{"compound": "Y4IrAg3", "space_group": "P4/mmm", "method": "r2SCAN+rVV10", "density of states within about 0.2 eV of the Fermi level [states/eV per atom]": 0.701}
{"compound": "TaNb4Ru5", "space_group": "P4/m", "method": "HISS", "density of states within about 0.2 eV of the Fermi level [states/eV per atom]": 0.414}
{"compound": "Ir2Fe", "space_group": "C2/m, #12", "system": "(100)-oriented surface, thickness t = 9.3 Å", "method": "r²SCAN", "remark": "not the ground state", "density of states within about 0.2 eV of the Fermi level [states/eV per atom]": 0.989, "spin polarisation near the Fermi level [%]": -2.09, "largest spin moment on one atom [μB]": 3.206}
{"compound": "CuAg4", "space_group": "Cmcm, #63", "system": "(001)-oriented surface, thickness t = 6.0 Å", "method": "HSE", "remark": "doubtful: the k-mesh, or the interpolation on it, may be too coarse", "density of states within about 0.2 eV of the Fermi level [states/eV per atom]": 0.309}
{"compound": "AgMo6", "space_group": "Fmmm, #69", "system": "(010)-oriented surface, thickness t = 11.0 Å", "method": "GGA-PBEsol", "density of states within about 0.2 eV of the Fermi level [states/eV per atom]": 0.766}
{"compound": "La6Ag5Al", "space_group": "Cmmm", "system": "(010) surface, 8.0 Å film", "method": "optPBE-vdW", "density of states within about 0.2 eV of the Fermi level [states/eV per atom]": 1.095}
{"compound": "HfCoSi3", "space_group": "Cmmm", "system": "(100) surface, 7.6 Å film", "method": "r²SCAN", "density of states within about 0.2 eV of the Fermi level [states/eV per atom]": 0.569}
{"compound": "Zn2Au2Ni", "space_group": "C2/m, #12", "system": "(001)-oriented surface, thickness t = 10.6 Å", "method": "vdW-DF2", "density of states within about 0.2 eV of the Fermi level [states/eV per atom]": 0.415}
{"compound": "ordered K0.5Na0.5CdSb", "space_group": "P-3m1, #164", "method": "PBEsol+D3", "density of states within about 0.2 eV of the Fermi level [states/eV per atom]": 0.058}
{"compound": "Sc8Ta", "space_group": "I4/mmm", "system": "(001) surface, 4.5 Å film", "method": "HSE03", "density of states within about 0.2 eV of the Fermi level [states/eV per atom]": 1.397}
{"compound": "Hf4C2SbAs", "space_group": "P-6m2, #187", "system": "(11-20)-oriented surface, thickness t = 8.4 Å", "method": "HSE", "density of states within about 0.2 eV of the Fermi level [states/eV per atom]": 0.276}
{"compound": "Pt4YGe", "space_group": "Pmma, #51", "system": "(001)-oriented surface, thickness t = 20.5 Å", "method": "GGA-PBEsol", "density of states within about 0.2 eV of the Fermi level [states/eV per atom]": 0.356}
{"compound": "InIr", "space_group": "C2/m, #12", "system": "(100)-oriented surface, thickness t = 17.4 Å", "method": "GGA-PBEsol", "remark": "doubtful: the cells may differ in a second way, such as a distortion that only some of them made, so their differences needn't come from the stated change", "density of states within about 0.2 eV of the Fermi level [states/eV per atom]": 0.766}
{"compound": "Hf2O", "space_group": "Pnnm, #58", "method": "N12-SX", "density of states within about 0.2 eV of the Fermi level [states/eV per atom]": 0.170}
{"compound": "TiCr2", "system": "(10-10) film, about 8 Å thick, with Mn for the outermost Cr", "method": "optPBE-vdW", "density of states within about 0.2 eV of the Fermi level [states/eV per atom]": 1.140, "spin polarisation near the Fermi level [%]": -0.07, "largest spin moment on one atom [μB]": 2.127}
{"compound": "Al4NiRh2", "space_group": "R-3m, #166", "system": "(0001)-oriented surface, thickness t = 20.0 Å", "method": "HISS", "density of states within about 0.2 eV of the Fermi level [states/eV per atom]": 0.234}
{"compound": "Co2NbSc", "space_group": "P4/mmm, #123", "system": "(110)-oriented surface, thickness t = 8.6 Å", "method": "r²SCAN", "density of states within about 0.2 eV of the Fermi level [states/eV per atom]": 0.675, "spin polarisation near the Fermi level [%]": 18.53, "largest spin moment on one atom [μB]": 1.268}
{"compound": "VB3", "space_group": "R-3m, #166", "system": "(11-20)-oriented surface, thickness t = 4.4 Å", "method": "GGA-PBEsol", "density of states within about 0.2 eV of the Fermi level [states/eV per atom]": 0.342}
{"compound": "Ga2NiCa", "space_group": "Cmcm, #63", "system": "(110)-oriented surface, thickness t = 7.4 Å", "method": "HSE", "remark": "doubtful", "density of states within about 0.2 eV of the Fermi level [states/eV per atom]": 0.256}
{"compound": "Ir5WTi6", "space_group": "Cmmm, #65", "system": "(010)-oriented surface, thickness t = 19.3 Å", "method": "HSE", "density of states within about 0.2 eV of the Fermi level [states/eV per atom]": 0.382}
{"compound": "ordered Hf0.5Zr0.5Zn2", "system": "(100)-cut slab, ~8 Å thick ({11-20} of the parent hexagonal lattice)", "method": "optB88-vdW", "density of states within about 0.2 eV of the Fermi level [states/eV per atom]": 1.029}
{"compound": "NiCu2AsS4", "space_group": "I-42m, #121", "system": "(100)-oriented surface, thickness t = 7.8 Å", "method": "r²SCAN", "density of states within about 0.2 eV of the Fermi level [states/eV per atom]": 0.519}
{"compound": "Co5V2Ta", "space_group": "I4/mmm, #139", "method": "HSE", "density of states within about 0.2 eV of the Fermi level [states/eV per atom]": 0.533}
{"compound": "GaCo8", "space_group": "I4/mmm, #139", "system": "(001)-oriented surface, thickness t = 5.2 Å", "method": "r²SCAN", "density of states within about 0.2 eV of the Fermi level [states/eV per atom]": 0.545, "spin polarisation near the Fermi level [%]": -47.28, "largest spin moment on one atom [μB]": 1.990}
{"compound": "PdZrSb2", "space_group": "P4/nmm", "system": "(100) surface, 4.2 Å film", "method": "r²SCAN", "density of states within about 0.2 eV of the Fermi level [states/eV per atom]": 0.206}
{"compound": "Ru2Co2CuAl5", "space_group": "P4/mmm", "system": "(101) surface, 11.6 Å film", "method": "r²SCAN", "density of states within about 0.2 eV of the Fermi level [states/eV per atom]": 0.341, "largest spin moment on one atom [μB]": 1.865}
{"compound": "TiZrAs", "space_group": "I4/mmm, #139", "system": "(100)-oriented surface, thickness t = 7.5 Å", "method": "r2SCAN+SOC", "density of states within about 0.2 eV of the Fermi level [states/eV per atom]": 0.976}
{"compound": "PtSbSe", "space_group": "Pmn21, #31", "system": "(110)-oriented surface, thickness t = 9.6 Å", "method": "GGA-PBEsol", "density of states within about 0.2 eV of the Fermi level [states/eV per atom]": 0.426}
{"compound": "GaFe5", "space_group": "C2/m, #12", "method": "HISS", "density of states within about 0.2 eV of the Fermi level [states/eV per atom]": 0.315, "spin polarisation near the Fermi level [%]": -36.15, "largest spin moment on one atom [μB]": 3.057}
{"compound": "Ti3Sb", "space_group": "Pm-3m, #221", "method": "LDA", "density of states within about 0.2 eV of the Fermi level [states/eV per atom]": 1.502, "mean Fermi velocity [10⁵ m/s]": 2.336}
{"compound": "Bi6AgPt", "space_group": "R-3, #148", "system": "(11-20)-oriented surface, thickness t = 7.0 Å", "method": "HSE", "density of states within about 0.2 eV of the Fermi level [states/eV per atom]": 0.315}
{"compound": "Nb2Ta2C3", "system": "(11-20)-cut slab, thickness: approx. 8 Å, indexing: ordered cell", "method": "r²SCAN", "density of states within about 0.2 eV of the Fermi level [states/eV per atom]": 0.528}